r2SCAN meta-GGA run on AlYGeTe (space group #164) finished: resistivity at 300 K of a square wire 8 nm wide in r2SCAN = 169.9 μΩ cm
r2SCAN meta-GGA run on MoTa5Te4 (space group #65) finished: resistivity at 300 K of a square wire 8 nm wide in r2SCAN = 50.2 μΩ cm
r2SCAN meta-GGA run on Au2Ta (space group #139) finished: resistivity at 300 K of a square wire 8 nm wide in r2SCAN = 15.3 μΩ cm
r2SCAN meta-GGA run on AlZr2N MAX phase finished: resistivity at 300 K of a square wire 8 nm wide in r2SCAN = 37.4 μΩ cm
r2SCAN meta-GGA run on Ti4MgC3N2 (space group #166) finished: resistivity at 300 K of a square wire 8 nm wide in r2SCAN = 31.4 μΩ cm